First-principles data

| crystal | space group | theory | formation enthalpy [eV/atom] |
|---|---|---|---|
| tetragonal AlZn2CuS4 | P-42m | DFT-HSE06 | -0.97 |
| Ni3V2O8 | P4332 | DFT-HSE06 | -2.02 |
| monoclinic Si9O2N6 | P2_1 | DFT-r2SCAN | -1.27 |
| monoclinic Ni2Cs3Se4 | P2_1/m | DFT-r2SCAN | -0.89 |
| hexagonal Ta2NaN3 | P6_3/mmc | DFT-r2SCAN | -1.03 |
| orthorhombic MgSb2S4 | Pnma | DFT-HSE06 | -0.63 |
| tetragonal AlIn2Ni12Te2 | I4mm | DFT-PBEsol | -0.20 |
| tetragonal Pt6Ni3Co2 | I4/mmm | DFT-PBEsol | -0.08 |
| rhombohedral AlMg15Te8Se8 | R3m | HSEsol | -1.12 |
| BiSb3S6 | P21/m | r²SCAN+rVV10 | -0.32 |
| monoclinic MoBa2O3F4 | Cc | DFT-r2SCAN | -3.37 |
| rhombohedral NiMgLi8 | R-3m | DFT-r2SCAN | -0.02 |